First-principles data

SevenNet-l3i5 (machine-learned potential) run on (11-20)-oriented Fe3Co2Ni surface (space group #164), film thickness 4.0 Å finished: specific surface energy = 1.8 J/m2
MACE-MPA-0 (machine-learned potential) run on PtNiGeSi (space group Pmc21), (010) surface, 17.7 Å film finished: specific surface energy = 1.5 J/m2
RPBE+D3 run on (11-20)-oriented wurtzite GaP surface (space group #186), film thickness 3.8 Å (remark: doubtful: it includes the strain energy of another functional's geometry) finished: specific surface energy = 0.8 J/m2 [observed: GaP (F-43m): surface energy = 1.5 J/m² (single crystal, (110) face, indentation bend fracture)]
PET-OMat-S (machine-learned potential) run on (110)-oriented Ir4ZnAlB4 surface (space group #12), film thickness 8.5 Å finished: specific surface energy = 1.8 J/m2
MACE-MPA-0+D3(BJ) (machine-learned potential) run on (010)-oriented TiSiO4 surface (space group #65), film thickness 9.5 Å finished: specific surface energy = 1.4 J/m2
PW91 run on (001)-oriented B1 LiCl surface, film thickness 12.9 Å (remark: doubtful: it includes the strain energy of another functional's geometry) finished: specific surface energy = 0.1 J/m2
r²SCAN run on (010)-oriented PtPdGeSi surface (space group #11), film thickness 7.2 Å (remark: doubtful: it includes the strain energy of another functional's geometry) finished: specific surface energy = 1.3 J/m2
GGA-PBE run on (110)-oriented zinc-blende CdS surface (space group #216), film thickness 14.5 Å finished: specific surface energy = 0.4 J/m2
GGA-PBE run on (111)-oriented Al3Ag surface (space group #221), film thickness 14.1 Å finished: specific surface energy = 0.6 J/m2
PET-MAD-S 1.6 (machine-learned potential) run on (010)-oriented Sc3AlN4 surface (space group #12), film thickness 7.7 Å finished: specific surface energy = 3.0 J/m2
PW91 run on (001)-oriented C49 HfSi2 surface, film thickness 7.3 Å (remark: doubtful: it includes the strain energy of another functional's geometry) finished: specific surface energy = 1.5 J/m2
PET-OMat-S (machine-learned potential) run on (001)-oriented LaLuO3 surface (space group #62), film thickness 11.6 Å finished: specific surface energy = 1.1 J/m2
GGA-PBE run on (100)-oriented FeB-type HfSi surface, film thickness 13.6 Å (remark: doubtful: it includes the strain energy of another functional's geometry) finished: specific surface energy = 2.5 J/m2
SevenNet-0 (machine-learned potential) run on (100)-oriented Hf3ZrTi2N6 surface (space group #12), film thickness 4.7 Å finished: specific surface energy = 2.5 J/m2
EAM (force field) run on PdNi (space group Pmmn), (100) surface, 5.4 Å film finished: specific surface energy = 1.8 J/m2
DFT-LDA run on (010)-oriented FeNiB2 surface (space group #31), film thickness 10.4 Å (remark: doubtful: it includes the strain energy of another functional's geometry) finished: specific surface energy = 3.0 J/m2
EAM (force field) run on (0001)-oriented hcp Mg surface (space group #194), film thickness 20.6 Å finished: specific surface energy = 0.4 J/m2 [observed: Mg (P63/mmc): mean surface energy = 0.79 J/m²]
PET-OMat-S (machine-learned potential) run on Ru5Si3 (space group Pbam), (100) surface, 13.0 Å film finished: specific surface energy = 2.4 J/m2
GGA-PBE run on (100)-oriented RuNiSi4 surface (space group #12), film thickness 18.6 Å (remark: doubtful: it includes the strain energy of another functional's geometry) finished: specific surface energy = 1.2 J/m2
PET-OMat-S (machine-learned potential) run on ThSiO4 (space group I41/amd), (110) surface, 10.1 Å film finished: specific surface energy = 1.0 J/m2
EAM (force field) run on Ti3MoCo2 (space group Fmm2), (110) surface, 8.6 Å film finished: specific surface energy = 1.8 J/m2
GGA-PBEsol run on (010)-oriented Hg2ZnTe3 surface (space group #44), film thickness 13.8 Å (remark: doubtful: it includes the strain energy of another functional's geometry) finished: specific surface energy = 0.2 J/m2
CHGNet 0.3.0 (machine-learned potential) run on alpha-quartz SiO2 (space group P3221), (0001) surface, 11.0 Å film finished: specific surface energy = 2.2 J/m2 [observed: SiO2 (quartz, P3121): mean surface energy = 0.78 J/m² (powder)]
MACE-MPA-0 (machine-learned potential) run on (10-10)-oriented YAgSi surface (space group #189), film thickness 6.0 Å finished: specific surface energy = 1.4 J/m2
GGA-PBEsol run on wurtzite HgSe (space group P63mc), (10-10) surface, 3.8 Å film finished: specific surface energy = 0.2 J/m2
EAM (force field) run on (110)-oriented WMo2 surface (space group #139), film thickness 6.7 Å finished: specific surface energy = 2.3 J/m2
GGA-PBEsol run on (010)-oriented Hf3Zr2N5 surface (space group #71), film thickness 6.8 Å finished: specific surface energy = 1.7 J/m2
PET-OMat-S (machine-learned potential) run on (11-20)-oriented CdZnTe2 surface (space group #160), film thickness 6.8 Å finished: specific surface energy = 0.2 J/m2
GGA-PBE run on Ag2GeO3 (space group Pmmn), (100) surface, 6.1 Å film (remark: doubtful: it includes the strain energy of another functional's geometry) finished: specific surface energy = 0.5 J/m2
PW91 run on (10-10)-oriented wurtzite H4NF surface, film thickness 3.8 Å (remark: doubtful: it includes the strain energy of another functional's geometry) finished: specific surface energy = 0.2 J/m2
GGA-PBEsol run on (111)-oriented cuprite Cu2O surface, film thickness 4.9 Å finished: specific surface energy = 0.9 J/m2
PBE+D3 run on AgAlS2 (space group P3m1), (11-20) surface, 15.7 Å film (remark: doubtful: it includes the strain energy of another functional's geometry) finished: specific surface energy = 0.6 J/m2